L12 MnNi3 (space group Pm-3m), -0.75% biaxial strain in the (001) plane
functional: MEAM (force field)
strain energy: 0.851 meV atom⁻¹
average in-plane stress (tensile positive): -1.630 GPa

GeSc2Se4, sheet, +0.75% biaxial strain in its plane
functional: rev-vdW-DF2
strain energy: 0.812 meV atom⁻¹
mean in-plane stress (σxx + σyy)/2 (negative in compression): 1.040 N/m

Cd6S3SeTe2 (space group P3m1), under biaxial strain of +3% in the (11-20) plane
functional: PBEsol
strain energy: 11.25 meV atom⁻¹
average in-plane stress (tensile positive): 2.249 GPa

GeSb2Te4, sheet, -0.75% biaxial strain in its plane
functional: MS2
strain energy: 1.113 meV atom⁻¹
mean in-plane stress (σxx + σyy)/2 (negative in compression): -0.915 N/m

ScIn2N3 (space group Cmc21), +1% uniaxial strain along [001]
functional: r2SCAN
strain energy: 0.548 meV atom⁻¹
σ (uniaxial, tension positive): 1.274 GPa

AlIn2P2Sb (space group Imm2), +1% uniaxial deformation along [001]
functional: PET-MAD-S 1.6+D3(BJ) (machine-learned potential)
strain energy: 0.387 meV atom⁻¹
σ (uniaxial, tension positive): 0.496 GPa

ordered Cd0.5Mg0.5BrI (space group Pmm2), under +2.4% shear between [010] and [001]
functional: PET-OMat-S+D3(BJ) (machine-learned potential)
strain energy: 0.470 meV atom⁻¹
shearing stress (τ): 0.170 GPa

PbInLi2 (space group Fm-3m), under biaxial strain of +2% in the (001) plane
functional: PBEsol
strain energy: 2.128 meV atom⁻¹
average in-plane stress (tensile positive): 0.818 GPa